crystal & space group & case & experiment & method & result \\
\hline
Sc3In & Pm-3m & - & Sc3In (hexagonal, P63/mmc): density = 4.38 g/cm³ & r²SCAN & calculated density 4.48 g/cc; decomposition energy ΔE$_{d}$ (compound minus competing phases) 17 meV per atom; energy of cohesion 3.98 eV per atom; electronic DOS g(E$_{F}$) 0.60 per eV per atom \\
Ti$_{3}$MoGa$_{2}$ & P-3m1, no. 164 & - & - & r2SCAN, Reuss's bound at 300 K & bulk modulus (Reuss bound) at 300 K calculated with r²SCAN 147.5 GPa \\
SrIn$_{2}$I$_{8}$ & I422, no. 97 & - & - & r2SCAN+rVV10 & calculated VBM–CBM gap 2.36 eV \\
CuSbTe & Pbcn, no. 60 & - & - & r²SCAN & mean atomic volume 28.4 Å³ per atom \\
V$_{3}$Ru$_{4}$Si (11-20) surface & R-3m, no. 166 & - & - & r²SCAN & work function Φ 4.64 eV \\
PCl$_{2}$F & Pnma, no. 62 & - & - & derived from diffusion Monte Carlo on cohesion (with LDA's fixed nodes) and from the RPA on formation and cohesion (on r2SCAN's orbitals) & RPA underestimate of E$_{coh}$ 0.15 eV per atom \\
TlPaO3 & Fd-3m & - & - & r²SCAN & bulk modulus B$_{0}$ 92 GPa \\
Fe$_{6}$Ga$_{2}$Al (11-2) surface & C2/m, no. 12 & - & - & r²SCAN & surface formation energy 1.85 J/m² \\
Cu$_{11}$Mn$_{13}$O$_{32}$ & C2/m, no. 12 & - & - & r2SCAN+U & maximum local magnetic moment 3.42 μ_B; saturation magnetisation μ_0M_s 0.77 T; absolute spin polarisation at the Fermi level 100 %; energy of the lowest non-ferromagnetic order relative to the ferromagnetic state -20 meV per magnetic atom \\
MgSiAsP (102) surface & I2$_{1}$2$_{1}$2$_{1}$, no. 24 & - & - & r2SCAN+rVV10 & surface formation energy 0.94 J/m² \\
La$_{3}$Ni$_{2}$Ge$_{2}$ & Pbcm, no. 57 & - & - & GGA-PBEsol & mean atomic volume 21.1 Å³ per atom \\
Na$_{2}$O & Fm-3m, no. 225 & without spin polarization & Na2O (Fm-3m): density = 2.36 g/cm³, cohesive energy = 210 kcal/mol (298 K) & r²SCAN & calculated density 2.48 g/cc; energy of cohesion 3.02 eV per atom \\
Ba3Sr4O7 & Immm & - & - & r²SCAN & magnetic moment per atom 0.00 Bohr magnetons per atom \\
DyPd15Sn4 & P4/mmm & - & - & r²SCAN & calculated density 11.41 g/cc; decomposition energy ΔE$_{d}$ (compound minus competing phases) 2 meV per atom; electronic DOS g(E$_{F}$) 0.14 per eV per atom \\
ordered NiGe$_{0.125}$Si$_{0.875}$ & P-1, no. 2 & - & - & r²SCAN & mean atomic volume 12.1 Å³ per atom \\
Ag2Mn3(P2O7)2 & P-1 & - & - & r2SCAN+U & formation energy -2.19 eV per atom \\